DFT results

* Ta2Cu3Ge (P63/mmc): DFT (r2SCAN) tantalum electric field gradient (Vzz) -4.61 ×10²¹ V/m², Ta quadrupolar asymmetry parameter ηQ 0.00, Ta quadrupolar coupling constant CQ (absolute value) 353 MHz, max. NQR freq. (Ta) 75.7 MHz, copper electric field gradient (Vzz) -2.33 ×10²¹ V/m², Cu quadrupolar asymmetry parameter ηQ 0.58
* triclinic C11H7ClO3 (P-1): r2SCAN+rVV10 chlorine electric field gradient (Vzz) 35.2 ×10²¹ V/m², Cl quadrupolar asymmetry parameter ηQ 0.11, Cl quadrupolar coupling constant CQ (absolute value) 69.5 MHz, max. NQR freq. (Cl) 34.8 MHz